Simulation summary

- BeO, O migration by the vacancy mechanism, wurtzite, charge +2: r2SCAN (remark: not checked against measurements) single-hop diffusion barrier at the second-shortest hop distance of 2.69 Å 2.49 eV
- VFeSb (space group F-43m), (110) surface, ending in VFeSb over VFeSb: r2SCAN perpendicular relaxation of the outermost vanadium atoms away from the slab's central plane -0.07 angstrom, perpendicular relaxation of the outermost iron atoms away from the slab's central plane -0.01 angstrom, perpendicular relaxation of the outermost antimony atoms away from the slab's central plane 0.26 angstrom
- (0 0 1) CaCo2P2 surface (space group #139), half a plane of Ca termination above P: r2SCAN WF 1.71 eV
- ordered CdTe0.75Se0.25 (space group #215), N_Se defect, defect formation energy minimized over growth conditions: r2SCAN+rVV10 with HSE06 band edges formation energy at the VBM for charge state 0 3.48 eV, formation energy at the VBM for charge state -1 3.56 eV